Relaxed structures from a DFT study of a free-standing (011) film of 8 cation layers cut from polar orthorhombic (Pca21) ZrO2; polar axis c, at -3% biaxial strain, bare

They can include metastable forms, forms that only their symmetry keeps from distorting, and reference structures, such as a clean host or a free molecule. Many lattices were held, and may come from another functional. Learned potentials proposed many of the starting structures, and made any amorphous part.

A film (32 O and 16 Zr atoms), relaxed in r2SCAN+rVV10:
48
Lattice="5.115 0 0 0 6.9597 0 0 0 28.8" pbc="T T F"
O 4.886 5.082 6.98
O 0.228 1.573 7.498
Zr 4.79 3.412 8.128
Zr 0.056 6.644 8.173
O 2.84 3.482 8.625
O 3.464 6.756 9.12
O 0.486 4.797 9.372
O 1.177 0.18 9.942
Zr 2.675 1.752 10.05
Zr 2.349 5.192 10.125
O 4.642 2.403 10.177
O 2.035 3.287 11.071
O 3.835 5.168 11.541
Zr 5.012 0.048 11.849
O 3.125 0.919 11.858
Zr 0.151 3.593 11.929
O 1.289 5.457 11.924
O 0.651 1.659 12.603
O 3.901 3.373 13.458
Zr 2.748 5.253 13.61
O 4.517 6.381 13.745
Zr 2.407 1.882 13.801
O 1.314 3.721 13.777
O 1.885 6.894 14.291
O 3.771 1.641 15.354
Zr 4.957 3.506 15.53
O 1.256 1.949 15.603
O 3.244 4.715 15.562
Zr 0.174 0.116 15.66
O 0.75 5.159 16.114
O 3.965 6.866 17.241
Zr 2.753 1.792 17.323
O 4.446 3.006 17.445
O 1.399 0.184 17.451
Zr 2.453 5.307 17.454
O 1.815 3.42 17.963
O 3.787 5.073 19.037
Zr 4.976 6.94 19.23
O 3.328 1.322 19.281
O 1.323 5.438 19.365
Zr 0.157 3.613 19.559
O 0.824 1.675 19.782
Zr 2.457 1.848 21.028
Zr 2.75 5.304 20.962
O 4.49 6.363 21.028
O 3.905 3.393 21.075
O 1.439 3.657 21.243
O 2.109 0.069 21.82
